Computed values

Crystal	Symmetry	System	Method	Remark	Result
monoclinic HfO2	-	gold atom occupying a hafnium lattice site, spin-polarized, total moment 1 μB at charge state -2 and 0 μB at charge state -3	HISS	it has rearranged away from the named sites; one vibration describes it poorly; such values missed their lab check	mean number of phonons emitted (Huang–Rhys factor) on relaxing in charge state -2 from the charge -3 geometry 110; effective phonon energy at charge -2, -2/-3 configuration coordinate 20 meV; mean number of phonons emitted (Huang–Rhys factor) on relaxing in charge state -3 from the charge -2 geometry 86; effective phonon energy at charge -3, -2/-3 configuration coordinate 17 meV; emission FWHM at 0 K for electron capture in charge state -2 0.38 eV
quartz (SiO2)	P3221	complex formed by a tin atom occupying a silicon lattice site and a missing oxygen atom, spin-polarized, total moment 1 μB at charge state +1 and 0 μB at charge state 0	HSE06 hybrid DFT	one charge is never the lowest (negative U); one vibration describes it poorly; such values missed their lab check	mean number of phonons emitted (Huang–Rhys factor) on relaxing in charge state +1 from the charge 0 geometry 33; effective phonon energy at charge +1, +1/0 configuration coordinate 54 meV; mean number of phonons emitted (Huang–Rhys factor) on relaxing in charge state 0 from the charge +1 geometry 56; effective phonon energy at charge 0, +1/0 configuration coordinate 40 meV; emission FWHM at 0 K for electron capture in charge state +1 0.48 eV
beta-Si3N4	-	complex formed by a boron atom occupying a silicon lattice site and hydrogen at an interstitial site, spin-polarized, total moment 0 μB at charge state 0 and 1 μB at charge state -1, not the lowest-energy structure but a metastable one at charge state -1	HISS	it has rearranged away from the named sites; one charge is never the lowest (negative U); one vibration describes it poorly; such values missed their lab check	mean number of phonons emitted (Huang–Rhys factor) on relaxing in charge state 0 from the charge -1 geometry 16; effective phonon energy at charge 0, 0/-1 configuration coordinate 98 meV; mean number of phonons emitted (Huang–Rhys factor) on relaxing in charge state -1 from the charge 0 geometry 11; effective phonon energy at charge -1, 0/-1 configuration coordinate 103 meV; luminescence band width at 0 K for capture of a hole by the defect with charge -1 0.71 eV
wurtzite GaN	P63mc	arsenic atom occupying a gallium lattice site, spin-polarized, total moment 1 μB at charge state +1 and 0 μB at charge state 0	r2SCAN meta-GGA	one charge is never the lowest (negative U); one vibration describes it poorly; from an extrapolated curve; such values missed their lab check	mean number of phonons emitted (Huang–Rhys factor) on relaxing in charge state 0 from the charge +1 geometry 22
InGaZnO4	P2/m	complex formed by a tin atom occupying a gallium lattice site and a missing oxygen atom, cation-ordered structure, O site coordinated by 1 Ga + 3 In, average distance 2.15 Å, total magnetic moment 0 μB for q = +3 and 1 μB for q = +2, metastable configuration for q = +2	HSE06 hybrid DFT	one charge is never the lowest (negative U); the pair isn't bound at some charges; one vibration describes it poorly; from an extrapolated curve; such values missed their lab check	mean number of phonons emitted (Huang–Rhys factor) on relaxing in charge state +2 from the charge +3 geometry 49
4H-SiC	-	complex formed by a nitrogen atom occupying a carbon lattice site and hydrogen at an interstitial site, at the k site of C, total magnetic moment 0 μ_B for q = +2 and 1 μ_B for q = +1	HISS	it has rearranged away from the named sites; one charge is never the lowest (negative U); the pair isn't bound at some charges; one vibration describes it poorly; such values missed their lab check	mean number of phonons emitted (Huang–Rhys factor) on relaxing in charge state +2 from the charge +1 geometry 21; effective phonon energy at charge +2, +2/+1 configuration coordinate 147 meV; effective phonon energy at charge +1, +2/+1 configuration coordinate 86 meV
zinc-blende SiGe	-	interstitial silicon, alloy with ordered site occupancy, spin-only moment 1 μ_B at charge state +1, 0 μ_B at charge state 0	r2SCAN meta-GGA	one charge is never the lowest (negative U); one vibration describes it poorly; one charge would lose its carrier to a band; from an extrapolated curve; such values missed their lab check	mean number of phonons emitted (Huang–Rhys factor) on relaxing in charge state +1 from the charge 0 geometry 29
α-Al2O3	R-3c	interstitial C, net spin 1 μB at charge +1 and 0 μB at charge 0, in a metastable form at charge 0	r2SCAN meta-GGA	one charge is never the lowest (negative U); one vibration describes it poorly; such values missed their lab check	mean number of phonons emitted (Huang–Rhys factor) on relaxing in charge state +1 from the charge 0 geometry 23; effective phonon energy at charge +1, +1/0 configuration coordinate 80 meV; mean number of phonons emitted (Huang–Rhys factor) on relaxing in charge state 0 from the charge +1 geometry 45; effective phonon energy at charge 0, +1/0 configuration coordinate 64 meV; luminescence band width at 0 K for capture of a hole by the defect with charge 0 0.55 eV
monoclinic Ga2O3	-	arsenic atom occupying an oxygen lattice site, 4-coordinate O site, mean O–Ga bond length 2.01 Å, spin-only moments 1 μB (charge +4) and 0 μB (charge +3)	HISS	it has rearranged away from the named sites; one charge is never the lowest (negative U); an unsure charge correction; one vibration describes it poorly; such values missed their lab check	mean number of phonons emitted (Huang–Rhys factor) on relaxing in charge state +4 from the charge +3 geometry 53; effective phonon energy at charge +4, +4/+3 configuration coordinate 28 meV; mean number of phonons emitted (Huang–Rhys factor) on relaxing in charge state +3 from the charge +4 geometry 60; effective phonon energy at charge +3, +4/+3 configuration coordinate 24 meV; emission FWHM at 0 K for electron capture in charge state +4 0.43 eV
c-Si	-	complex formed by a substitutional gallium atom and carbon at an interstitial site, spin-polarized, total moment 0 μB at charge state +1 and 1 μB at charge state 0, not the lowest-energy structure but a metastable one at charge state 0	HISS	it has rearranged away from the named sites; one vibration describes it poorly; from an extrapolated curve; such values missed their lab check	mean number of phonons emitted (Huang–Rhys factor) on relaxing in charge state 0 from the charge +1 geometry 37
wurtzite AlN	P63mc	silicon atom occupying a nitrogen lattice site, spin-polarized, total moment 0 μB at charge state +5 and 1 μB at charge state +4, not the lowest-energy structure but a metastable one at charge state +4	DD-r2SCAN	the same atoms are lower as another defect; it has rearranged away from the named sites; one charge is never the lowest (negative U); an unsure charge correction; one vibration describes it poorly; such values missed their lab check	mean number of phonons emitted (Huang–Rhys factor) on relaxing in charge state +5 from the charge +4 geometry 47; effective phonon energy at charge +5, +5/+4 configuration coordinate 45 meV; mean number of phonons emitted (Huang–Rhys factor) on relaxing in charge state +4 from the charge +5 geometry 53; effective phonon energy at charge +4, +5/+4 configuration coordinate 26 meV
baddeleyite (ZrO2)	-	missing zirconium atom, spin-polarized, total moment 0 μB at charge state -2 and 1 μB at charge state -3, not the lowest-energy structure but a metastable one at charge state -2	HISS	one charge is never the lowest (negative U); a lower electronic state was found; one vibration describes it poorly; from an extrapolated curve; such values missed their lab check	mean number of phonons emitted (Huang–Rhys factor) on relaxing in charge state -3 from the charge -2 geometry 150